Computed values

We ran HISS on InPd₂Cu (Fm3̄m, No. 225) and found that its theoretical band gap is 0.00 eV.

We ran HSE06 hybrid DFT on RhYSe (F4̄3m, No. 216) (in the unit cell of YRhTe) and found that its theoretical band gap is 0.00 eV.